DFT results

crystal  case  functional  remark  result
substitutionally doped 2H-MoTe$_2$ (P63/mmc, Ta on Mo, site fraction 12.5%, N_Ta = 1.6×10²¹ cm⁻³)  non-SOC calculation, bulk layered phase, ordered array of charge-neutral dopants, undoped lattice constants from r2SCAN+rVV10  HSE06 on r²SCAN+rVV10 geometries  not checked against measurements  E$_{VBM}$ − E$_F$ (pristine host, rigid bands, equal hole concentration) 0.238 eV; DOS at the Fermi level in the rigid-band approximation (undoped host, same hole density) 1.8e+22 per eV per cm³
GaN (P63mc) at a doping level of 1.2×10²¹ cm⁻³ (2.78% substitution of Ga by Be)  neutral dopants arranged periodically, fixed undoped r2SCAN cell, without spin-orbit interaction  TASK on r²SCAN geometries  not checked against measurements  Fermi level position below the valence band maximum of the undoped host at the same hole concentration with a jellium background 0.163 eV
InAs (space group F-43m) doped with 5.6×10²⁰ cm⁻³ Cd occupying 3.12% of the In sublattice  periodically arranged neutral impurities, cell dimensions from r2SCAN+rVV10 for the undoped crystal, no spin-orbit interaction  TASK on r²SCAN geometries  not checked against measurements  E$_{VBM}$ − E$_F$ (pristine host, rigid bands, equal hole concentration) 0.188 eV; DOS at the Fermi level in the rigid-band approximation (undoped host, same hole density) 4.5e+21 per eV per cm³
Ge (Fd-3m) with Tl on 1.56% of the Ge sites (6.8×10²⁰ cm⁻³)  periodic array of neutral dopants, at the undoped r2SCAN lattice, no spin-orbit coupling, conduction band edge taken at L  TASK on r²SCAN geometries  not checked against measurements  height of the valence-band maximum (VBM) above the Fermi energy 0.336 eV; distance of the Fermi level below the bottom of the conduction band 1.000 eV
S-site-doped 2H-WS$_2$ (P63/mmc) with an atomic ratio P/(S + P) of 1.56% (5.7×10²⁰ cm⁻³)  non-SOC calculation, bulk layered phase, ordered array of charge-neutral dopants, undoped lattice constants from r2SCAN+rVV10  HSE06 on r²SCAN+rVV10 geometries  not checked against measurements  E$_{VBM}$ − E$_F$ (pristine host, rigid bands, equal hole concentration) 0.382 eV; DOS at the Fermi level in the rigid-band approximation (undoped host, same hole density) 2.5e+21 per eV per cm³
Si (Fd-3m) with Ga on 1.85% of the Si sites (9.2×10²⁰ cm⁻³)  periodic array of neutral dopants, at the undoped r2SCAN lattice, no spin-orbit coupling  r²SCAN  not checked against measurements  height of the valence-band maximum (VBM) above the Fermi energy 0.289 eV; distance of the Fermi level below the bottom of the conduction band 0.964 eV
crystalline germanium (Fd-3m) with 3.4×10²⁰ cm⁻³ of aluminum impurities occupying 0.781% of the lattice sites  neutral dopants in a periodic supercell, undoped r2SCAN lattice parameters, without SOC, CBM taken at L  TASK on r²SCAN geometries  not checked against measurements  Fermi level position below the valence band maximum of the undoped host at the same hole concentration with a jellium background 0.235 eV
InP (space group F-43m) doped with 7.3×10²⁰ cm⁻³ Si occupying 3.7% of the P sublattice  periodically arranged neutral impurities, cell dimensions from r2SCAN+rVV10 for the undoped crystal, no spin-orbit interaction  TASK on r²SCAN geometries  not checked against measurements  Fermi level position below the valence band maximum of the undoped host at the same hole concentration with a jellium background 0.204 eV
2H-MoSe2 (P63/mmc) with Nb on 12.5% of the Mo sites (2.0×10²¹ cm⁻³)  bulk layered crystal, periodic array of neutral dopants, at the undoped r2SCAN+rVV10 lattice, no spin-orbit coupling  TASK on r²SCAN+rVV10 geometries  not checked against measurements; the sampled k-points may miss some valleys  Fermi level position below the valence band maximum of the undoped host at the same hole concentration with a jellium background 0.479 eV
InAs (space group F-43m) doped with 6.6×10²⁰ cm⁻³ C occupying 3.7% of the As sublattice  periodically arranged neutral impurities, cell dimensions from r2SCAN+rVV10 for the undoped crystal, no spin-orbit interaction  HSE06 on r²SCAN geometries  not checked against measurements  height of the valence-band maximum (VBM) above the Fermi energy 0.205 eV; distance of the Fermi level below the bottom of the conduction band 0.469 eV
2H-WSe2 (P63/mmc) with As on 2.08% of the Se sites (6.7×10²⁰ cm⁻³)  bulk layered crystal, periodic array of neutral dopants, at the undoped r2SCAN+rVV10 lattice, no spin-orbit coupling  LAK on r²SCAN+rVV10 geometries  not checked against measurements  E$_{VBM}$ − E$_F$ (pristine host, rigid bands, equal hole concentration) 0.300 eV; DOS at the Fermi level in the rigid-band approximation (undoped host, same hole density) 5.2e+21 per eV per cm³
Si3Ge (P-4m2) with In on 6.25% of the Ge sites (7.5×10²⁰ cm⁻³)  ordered alloy, periodic array of neutral dopants, at the undoped r2SCAN lattice, no spin-orbit coupling  r²SCAN  not checked against measurements  E$_{VBM}$ − E$_F$ (pristine host, rigid bands, equal hole concentration) 0.285 eV; DOS at the Fermi level in the rigid-band approximation (undoped host, same hole density) 4.4e+21 per eV per cm³
InAs (space group F-43m) doped with 6.6×10²⁰ cm⁻³ Cd occupying 3.7% of the In sublattice  periodically arranged neutral impurities, cell dimensions from r2SCAN+rVV10 for the undoped crystal, no spin-orbit interaction  r²SCAN  not checked against measurements  Fermi level position below the valence band maximum of the undoped host at the same hole concentration with a jellium background 0.203 eV
3C polytype of SiC (F-43m) with boron substituting for 3.12% of the silicon at a dopant density of 1.5×10²¹ cm⁻³  neutral dopants arranged periodically, fixed undoped r2SCAN cell, without spin-orbit interaction  HSE06 on r²SCAN geometries  not checked against measurements  E$_{VBM}$ − E$_F$ (pristine host, rigid bands, equal hole concentration) 0.164 eV; DOS at the Fermi level in the rigid-band approximation (undoped host, same hole density) 1.3e+22 per eV per cm³
substitutionally doped 2H-MoS$_2$ (P63/mmc, Ta on Mo, site fraction 12.5%, N_Ta = 2.3×10²¹ cm⁻³)  non-SOC calculation, bulk layered phase, ordered array of charge-neutral dopants, undoped lattice constants from r2SCAN+rVV10  TASK on r²SCAN+rVV10 geometries  not checked against measurements  E$_{VBM}$ − E$_F$ (pristine host, rigid bands, equal hole concentration) 0.741 eV; DOS at the Fermi level in the rigid-band approximation (undoped host, same hole density) 8.1e+21 per eV per cm³
substitutionally doped 2H-MoSe$_2$ (P63/mmc, V on Mo, site fraction 12.5%, N_V = 2.0×10²¹ cm⁻³)  non-SOC calculation, bulk layered phase, ordered array of charge-neutral dopants, undoped lattice constants from r2SCAN+rVV10  LAK on r²SCAN+rVV10 geometries  not checked against measurements; the sampled k-points may miss some valleys  Fermi level position below the valence band maximum of the undoped host at the same hole concentration with a jellium background 0.471 eV
Si (Fd-3m) with B on 0.463% of the Si sites (2.3×10²⁰ cm⁻³)  periodic array of neutral dopants, at the undoped r2SCAN lattice, no spin-orbit coupling  TASK on r²SCAN geometries  not checked against measurements  height of the valence-band maximum (VBM) above the Fermi energy 0.132 eV; distance of the Fermi level below the bottom of the conduction band 1.145 eV
W-site-doped 2H-WSe$_2$ (P63/mmc) with an atomic ratio Nb/(W + Nb) of 2% (3.2×10²⁰ cm⁻³)  non-SOC calculation, bulk layered phase, ordered array of charge-neutral dopants, undoped lattice constants from r2SCAN+rVV10  TASK on r²SCAN+rVV10 geometries  not checked against measurements; the sampled k-points may miss some valleys  height of the valence-band maximum (VBM) above the Fermi energy 0.186 eV; distance of the Fermi level below the bottom of the conduction band 1.551 eV
GaAs (F-43m) with Mg on 6.25% of the Ga sites (1.4×10²¹ cm⁻³)  periodic array of neutral dopants, at the undoped r2SCAN lattice, no spin-orbit coupling  LAK on r²SCAN geometries  not checked against measurements  Fermi level position below the valence band maximum of the undoped host at the same hole concentration with a jellium background 0.340 eV
3C polytype of SiC (F-43m) with gallium substituting for 3.12% of the silicon at a dopant density of 1.5×10²¹ cm⁻³  neutral dopants arranged periodically, fixed undoped r2SCAN cell, without spin-orbit interaction  LAK on r²SCAN geometries  not checked against measurements  E$_{VBM}$ − E$_F$ (pristine host, rigid bands, equal hole concentration) 0.163 eV; DOS at the Fermi level in the rigid-band approximation (undoped host, same hole density) 1.3e+22 per eV per cm³
4H-SiC (P63mc) with B on 6.25% of the Si sites (3.0×10²¹ cm⁻³)  periodic array of neutral dopants, site beside 4 C (hexagonal), at the undoped r2SCAN lattice, site symmetry 3m, no spin-orbit coupling  HSE06 on r²SCAN geometries  not checked against measurements; another form is close in energy, and other methods may prefer it  Fermi level position below the valence band maximum of the undoped host at the same hole concentration with a jellium background 0.387 eV
InP (space group F-43m) doped with Mg to 1.2×10²¹ cm⁻³ (6.25% substitution of In)  periodically arranged neutral impurities, cell dimensions from r2SCAN+rVV10 for the undoped crystal, no spin-orbit interaction  TASK on r²SCAN geometries  not checked against measurements  height of the valence-band maximum (VBM) above the Fermi energy 0.263 eV; distance of the Fermi level below the bottom of the conduction band 2.202 eV
GaAs (space group F-43m) doped with 3.4×10²⁰ cm⁻³ Be occupying 1.56% of the Ga sublattice  neutral dopants arranged periodically, fixed undoped r2SCAN cell, without spin-orbit interaction  TASK on r²SCAN geometries  not checked against measurements  E$_{VBM}$ − E$_F$ (pristine host, rigid bands, equal hole concentration) 0.151 eV; DOS at the Fermi level in the rigid-band approximation (undoped host, same hole density) 3.5e+21 per eV per cm³
SiGe (F-43m) with Ga on 3.7% of the Si sites (8.7×10²⁰ cm⁻³)  ordered alloy, periodic array of neutral dopants, at the undoped r2SCAN lattice, no spin-orbit coupling  TASK on r²SCAN geometries  not checked against measurements  height of the valence-band maximum (VBM) above the Fermi energy 0.361 eV; distance of the Fermi level below the bottom of the conduction band 1.381 eV
SiGe (space group F-43m) doped with 3.7×10²⁰ cm⁻³ Al occupying 1.56% of the Si sublattice  ordered alloy, periodic dopants in charge state q = 0, undoped lattice parameters from r2SCAN, w/o SOC  r²SCAN  not checked against measurements  E$_{VBM}$ − E$_F$ (pristine host, rigid bands, equal hole concentration) 0.190 eV; DOS at the Fermi level in the rigid-band approximation (undoped host, same hole density) 3e+21 per eV per cm³
substitutionally doped 2H-MoS$_2$ (P63/mmc, As on S, site fraction 6.25%, N_As = 2.3×10²¹ cm⁻³)  non-SOC calculation, bulk layered phase, ordered array of charge-neutral dopants, undoped lattice constants from r2SCAN+rVV10  r²SCAN on r²SCAN+rVV10 geometries  not checked against measurements  Fermi level position below the valence band maximum of the undoped host at the same hole concentration with a jellium background 0.700 eV
W-site-doped 2H-WSe$_2$ (P63/mmc) with an atomic ratio Nb/(W + Nb) of 4.17% (6.7×10²⁰ cm⁻³)  non-SOC calculation, bulk layered phase, ordered array of charge-neutral dopants, undoped lattice constants from r2SCAN+rVV10  LAK on r²SCAN+rVV10 geometries  not checked against measurements; the sampled k-points may miss some valleys  Fermi level position below the valence band maximum of the undoped host at the same hole concentration with a jellium background 0.302 eV
SiGe (space group F-43m) doped with Ga to 1.5×10²¹ cm⁻³ (6.25% substitution of Ge)  ordered alloy, periodic dopants in charge state q = 0, undoped lattice parameters from r2SCAN, w/o SOC  LAK on r²SCAN geometries  not checked against measurements  height of the valence-band maximum (VBM) above the Fermi energy 0.416 eV; distance of the Fermi level below the bottom of the conduction band 1.452 eV
InAs (space group F-43m) doped with 5.6×10²⁰ cm⁻³ Zn occupying 3.12% of the In sublattice  periodically arranged neutral impurities, cell dimensions from r2SCAN+rVV10 for the undoped crystal, no spin-orbit interaction  HSE06 on r²SCAN geometries  not checked against measurements  height of the valence-band maximum (VBM) above the Fermi energy 0.190 eV; distance of the Fermi level below the bottom of the conduction band 0.564 eV
heavily gallium-doped Si$_3$Ge (P-4m2) with 12.5% germanium-site substitution (1.5×10²¹ cm⁻³)  ordered alloy, periodic dopants in charge state q = 0, undoped lattice parameters from r2SCAN, w/o SOC  LAK on r²SCAN geometries  not checked against measurements  height of the valence-band maximum (VBM) above the Fermi energy 0.400 eV; distance of the Fermi level below the bottom of the conduction band 1.258 eV
SiGe (space group F-43m) doped with In to 1.5×10²¹ cm⁻³ (6.25% substitution of Ge)  ordered alloy, periodic dopants in charge state q = 0, undoped lattice parameters from r2SCAN, w/o SOC  HSE06 on r²SCAN geometries  not checked against measurements  Fermi level position below the valence band maximum of the undoped host at the same hole concentration with a jellium background 0.450 eV
heavily Zn-doped GaN (P6₃mc) at a doping level of 9.2×10²⁰ cm⁻³ (2.08% of Ga replaced)  neutral dopants arranged periodically, fixed undoped r2SCAN cell, without spin-orbit interaction  LAK on r²SCAN geometries  not checked against measurements  Fermi level position below the valence band maximum of the undoped host at the same hole concentration with a jellium background 0.133 eV